Computed values

formula; symmetry; system; method; remark; result
magnesium iridium silicide Mg₂Ir₂Si; P4/mbm, no. 127; -; PBEsol; -; lowest zone-centre optic mode frequency (negative when imaginary) 76.79 cm^-1
lanthanum antimonide LaSb₂; P4/nmm, no. 129; (100) surface plane, d_slab = 9.0 Å; LDA; -; mean density of states in a window of roughly ±0.2 eV centred on E_F 0.320 states/eV per atom
intermetallic Ti₄In; -; slab model of the (010) surface, ~8 Å slab cut parallel to the {001} planes of the tetragonal parent structure; PBEsol; -; calculated VBM–CBM gap 0.00 eV
M-TaYO₄; -; Sn dopant on a Ta site (SnTa), 1/4 substitution; PBEsol; -; substitutional energy 6.83 eV
AlGa₂PSb₂; Cm, no. 8; -; r2SCAN; -; "calculated largest E_g near the Fermi energy 0.936 eV; calculated HOMO-LUMO energy gap ΔE_HL 0.936 eV"
TiTaWRu; P4mm; -; r2SCAN+rVV10; -; atomic volume 15.6 Å³ per atom
intermetallic Nb₃Fe₇CoAl; P3m1, no. 156; neutral Fe vacancy (VFe) (next to 1 Co and 5 Fe), 36-atom supercell, elemental reference states; r2SCAN+rVV10; "not the ground state; doubtful: it includes the strain energy of another functional's geometry"; formation energy 2.40 eV
Cs4RhO4; C2/m; -; M06-SX; -; net spin moment 0.33 μB/atom
Ti4AlSnC2; P-6m2; neutral Al vacancy, 32-atom cell; PBEsol; -; mean density of states in a window of roughly ±0.4 eV centred on E_F 0.522 states/eV per atom
Ti₄SiBi₂(101) surface; I4/mcm, no. 140; d_slab = 6.6 Å; r2SCAN; -; mean density of states in a window of roughly ±0.2 eV centred on E_F 0.999 states/eV per atom
intermetallic RhCo₃(311) surface; Pm-3m, no. 221; d_slab = 4.3 Å; HSE06; -; "mean density of states in a window of roughly ±0.2 eV centred on E_F 0.234 states/eV per atom; DOS spin polarization near E_F -11.98 %; largest local spin magnetic moment μ_spin 2.313 μB"
TmVO4; I41/amd; (100) surface, 3.5 Å film; r2SCAN; -; largest local spin magnetic moment μ_spin 1.865 μB
intermetallic NbRuFePt; Pmmm, no. 47; neutral Ru antisite on the Nb site (RuNb), 32-atom supercell, elemental reference states; PBEsol; -; formation energy 2.04 eV
TiZrAs₂Te₂; Imm2, no. 44; neutral Zr antisite on the Ti site (ZrTi), 30-atom supercell, elemental reference states; HSE06; doubtful: it includes the strain energy of another functional's geometry; formation energy -0.80 eV
BiSb₃Se₄Te₂; Cm, no. 8; two-dimensional (2D) nanosheet, 2 layers thick; HSE03; doubtful; E_vac − E_CBM 4.60 eV
intermetallic TiIn₂(100) surface; Cmmm, no. 65; d_slab = 8.5 Å; v2-sregTM; -; mean density of states in a window of roughly ±0.2 eV centred on E_F 0.864 states/eV per atom
intermetallic Mg₃ScZn₈; P3m1, no. 156; -; r2SCAN; -; "cell parameter a 5.151 Å; unit cell dimension c 8.426 Å"
TaZrS₂Te₂; P3m1, no. 156; neutral Te vacancy (VTe) (next to 3 Ta), 24-atom supercell, elemental reference states; r2SCAN+D3(BJ); -; formation energy 1.67 eV
Ag₅F₃Br₂(100) surface; C2/m, no. 12; d_slab = 20.6 Å; r2SCAN; -; E_vac − E_CBM 5.37 eV
KB₂SbO₆; R-3, no. 148; neutral O interstitial (Oᵢ), 40-atom supercell, elemental reference states; PBEsol; -; formation energy 1.63 eV
Sb2SSeTe; Pm; -; HSE06+D3; -; atomic volume 28.6 Å³ per atom
cobalt aluminum germanide CoAlGe; P4/nmm, no. 129; -; HSE06; -; "mean density of states in a window of roughly ±0.2 eV centred on E_F 0.246 states/eV per atom; DOS spin polarization near E_F 2.85 %; largest local spin magnetic moment μ_spin 0.882 μB"
VPt2S6; P-3m1; -; HSE06; -; "largest local spin magnetic moment μ_spin 1.258 μB; mean density of states in a window of roughly ±0.4 eV centred on E_F 0.092 states/eV per atom; DOS spin polarization near E_F 42.99 %"
intermetallic InAl₅; P4/mmm, no. 123; Ge dopant on an Al site (GeAl) (site 1 of 3), 1/20 substitution; r2SCAN; -; mean density of states in a window of roughly ±0.4 eV centred on E_F 0.390 states/eV per atom
intermetallic CuInSn; R-3m, no. 166; -; vdW-DF-cx; doubtful: it includes the strain energy of another functional's geometry; formation enthalpy 0.04 eV atom⁻¹
barium lanthanum copper sulfide BaLaCuS₃; P2₁/m, no. 11; -; PBEsol; -; Debye temperature from elastic constants 278.6 K
Mg3Pd; P63/mmc; (11-20) surface, 4.6 Å film; HSE06; doubtful; vacuum work function 3.32 eV
gallium aluminum selenide GaAlSe₃; -; neutral Al vacancy (VAl) in a sheet, 60-atom simulation cell; HSE06; -; "calculated largest E_g near the Fermi energy 2.106 eV; M_tot per cell 3 μB; largest local spin magnetic moment μ_spin 0.489 μB"
CaCsN₃O₆; R3, no. 146; neutral Ca vacancy (VCa), 44-atom simulation cell; r2SCANh; -; "calculated largest E_g near the Fermi energy 2.302 eV; calculated HOMO-LUMO energy gap ΔE_HL 0.773 eV; M_tot per cell 2 μB; largest local spin magnetic moment μ_spin 0.164 μB"
UGeTe; I4/mmm, no. 139; neutral Te vacancy (VTe), 30-atom supercell, elemental reference states; PET-OMat-S (machine-learned potential); -; formation energy 2.98 eV
hafnium chromium phosphide HfCrP; -; slab model of the (001) surface, approx. thickness 8 Å, Zr instead of the outermost Hf; r2SCAN; -; mean density of states in a window of roughly ±0.2 eV centred on E_F 0.623 states/eV per atom
sodium calcium aluminum antimonide Na₃Ca₃AlSb₄; P6₃mc, no. 186; Lu dopant on a Ca site (LuCa), 1/12 substitution; r2SCAN; doubtful; "M_tot per cell 0.500 μB; largest local spin magnetic moment μ_spin 0.106 μB"